Calculated properties

* (0001) surface of α-quartz (SiO2) with 9.7 geminal silanol groups per nm², Cl atom (bonded to Ta; Cl-Ta 2.31 Å; one of 4 alike) of intact adsorbed TaCl5, surface coverage 0.70 nm⁻²: r²SCAN ΔSCF on r²SCAN+rVV10 geometries (remark: not checked against measurements) Cl 2p3/2 core-level shift relative to Cl bonded to Ta in gas-phase TaCl5 (heavy-atom neighbor at 2.27 Å) -1.50 eV, initial-state part of the Cl 2p3/2 shift (relative to Cl bonded to Ta in gaseous TaCl5, 2.27 Å from its heavy neighbour) -0.75 eV, final-state (screening) part of the Cl 2p3/2 shift (relative to Cl bonded to Ta in gaseous TaCl5, 2.27 Å from its heavy neighbour) -0.75 eV
* 4H-carborundum (P63mc), Co_{Si}, 4H polytype, Si(h) site, q = +1, no phonon-carrier scattering, defect concentration 1×10²⁰ cm⁻³: r²SCAN + T-matrix and Boltzmann transport (remark: this method missed its lab check on dopants that give free carriers) average phonon-defect relaxation rate 1/τ at 2 THz, mass mismatch only 0.094 ns⁻¹, average phonon-defect relaxation rate 1/τ at 3 THz, mass mismatch only 0.56 ns⁻¹, average phonon-defect relaxation rate 1/τ at 4 THz, mass mismatch only 2.3 ns⁻¹, average phonon-defect relaxation rate 1/τ at 6 THz, mass mismatch only 30 ns⁻¹, average phonon-defect relaxation rate 1/τ at 8 THz, mass mismatch only 120 ns⁻¹, average phonon-defect relaxation rate 1/τ at 12 THz, mass mismatch only 49 ns⁻¹
* hydroxylated monoclinic ZrO2(-111), with 4.5 bridging OH per nm², O atom (bonded to H and C, and to Zr of the surface; donating an H bond to O) of intact adsorbed acetylacetone (enol), coverage 0.75 per nm²: PBEsol ΔSCF on r²SCAN+rVV10 geometries (remark: not checked against measurements; at best metastable, as a reacted form is lower; a bond of the surface opens) core-level O 1s binding-energy shift (relative to O bonded to H and C in gaseous Hacac) -1.04 eV
* gaseous AlCl: PBE0-D3(BJ) R(Al-Cl), central atom-ligand 2.147 Å, intrinsic atomic orbital charge on the central Al 0.40 e, q_Bader(Al), central atom 0.85 e